Calculated properties

r2SCAN run on rhombohedral Ni3C, point defect F(C), 1 of 8 replaced finished: substitutional energy = 0.48 eV
vdW-DF2 run on Ti-Zn-Ga compound Ti3Zn2Ga (space group Cmmm), (100) face, t_film = 7.9 Å (remark: doubtful: it includes the strain energy of another functional's geometry) finished: surface energy = 1.31 J/m²
r2SCAN run on Ti2CrRh (space group P4/mmm), neutral Ti-on-Rh antisite, 32-atom cell finished: maximum atomic displacement in the host lattice = 0.091 angstrom
r2SCANh run on SnTe (tin telluride) (space group Pnma), point defect Se(Te), 12.5% Se doping finished: calculated largest energy gap near the Fermi level = 0.790 eV, calculated ε(lowest unoccupied) − ε(highest occupied) = 0.790 eV; vs measured: undoped SnTe (Fm-3m): band gap = 0.3 eV (0 K)
HISS run on Ge7Si5C4 (space group P1), B substituting for C (site 1 of 4), 1 in 8 finished: DOS near E_F (about ±0.4 eV) = 0.058 states/eV per atom
PET-OMat-S (machine-learned potential) run on Sc2La2Ge2N (space group I4/mmm) finished: minimum optical phonon frequency ω_min at the Γ point (imaginary modes negative) = 83.93 cm^-1
r2SCAN-L run on Au-Ag-Al compound Au3Ag3Al2 (space group P-62m) finished: DOS near E_F (about ±0.4 eV) = 0.217 states/eV per atom
revTPSS run on SnGe4S4Se (space group Cm), neutral S vacancy (site 4 of 4), 30-atom cell, from the pure elements (remark: doubtful: it includes the strain energy of another functional's geometry) finished: energy of formation = 1.66 eV
PBEsol+DMFT run on D019 WCo3 (space group P63/mmc), Ga substituting for Co, 8.33% Ga finished: highest long-lived on-site d-electron moment in the paramagnetic (PM) phase = 0.233 Bohr magnetons, instantaneous d-shell moment (maximum over sites) = 1.466 Bohr magnetons
LDA run on SnGe2Si2 (space group C2/m), (100) surface, 10.1 Å film, hydrogen-capped (remark: doubtful: it includes the strain energy of another functional's geometry) finished: surface energy referenced to the bulk and molecular H2 = 0.310 J/m²
PBEsol+DMFT run on TaNiSi (space group F-43m) finished: highest long-lived on-site d-electron moment in the paramagnetic (PM) phase = 0.037 Bohr magnetons, instantaneous d-shell moment (maximum over sites) = 1.033 Bohr magnetons, mass enhancement m*/m = 1.055
r2SCAN run on Hf-Pd-Cu compound HfPdCu (space group P4/nmm), point defect Ag(Pd), 1 of 8 replaced finished: lattice parameter a = 3.395 angstrom, c-axis lattice parameter = 8.361 angstrom, ⟨d_NN⟩ (dopant site, 10-fold coordination) = 2.830 angstrom, relative change in volume per atom = 0.526 %